The recoil ejection of HF from the surface of a-HfO2, initially bare, after adding HF at 10.0 nm⁻² (1.57 eV center-of-mass recoil of HF along the outward normal, with its F atom 1.84 Å below the highest atom and 1 F-Hf bond to the substrate, cell area 1.19 nm², T = 0 K, one trajectory) was studied in r2SCAN molecular dynamics (remark: may be off, as the trajectory didn't conserve energy well; a learned potential made the glass), where its vertical displacement of HF at 13.3 fs equals 0.500 Å, its vertical displacement of HF at 28.3 fs equals 1.01 Å, its vertical displacement of HF at 44.8 fs equals 1.50 Å, its vertical displacement of HF at 65.8 fs equals 2.01 Å, its vertical displacement of HF at 92.8 fs equals 2.52 Å and its vertical displacement of HF at 125.8 fs equals 3.00 Å.